Calculated properties

ωB97M-V//r2SCAN+rVV10 run on atomic N adsorbed on amorphous HfO2 with 6.7 F per nm², coverage 0.84 per nm² (remark: not checked against measurements; one small patch, and a learned potential made the glass; the surface is metastable, as it has a lower form; a bond of the surface opens) finished: adsorption energy (negative if bound) = -1.43 eV, adsorption energy (against half a free N2 molecule) = 3.57 eV
r2SCAN+rVV10 run on OH-terminated a-SiO2 with 4.1 HCl/nm² adsorbed (rearranged structure), surface unit cell of 1.45 nm² (remark: a rebuilt layer, which a real surface needn't reach; one patch of a glass that a learned potential made) finished: highest occupied level of the slab's upper half (relative to vacuum) = -7.99 eV, lowest unoccupied level of the slab's upper half (relative to vacuum) = -2.11 eV
ωB97M-V/SMD//B3LYP-D4 with 12 explicit outer waters run on ligand-exchange equilibrium [Sb(HO2)(OH)5]⁻ + H2O2 ⇌ [Sb(HO2)2(OH)4]⁻ + H2O in water, ligand, in any protonation state: peroxide (remark: not checked against measurements, and ωB97M-V/SMD's mean absolute error on binding constants is 1.8 log units) finished: log10 of the equilibrium constant at 25 °C = 0.0, standard Gibbs energy of reaction at 25 °C = -0.2 kJ/mol
transition-state theory on optB88-vdW//r2SCAN+rVV10 run on bare Mo(110) surface, tetrakis(dimethylamido)titanium adsorbed, 1.12 nm² slab cell, gas phase at 10 Pa (remark: not checked against measurements) finished: log10 of the equilibrium fractional coverage by the intact molecule, ignoring reactions (250 °C) = 0.0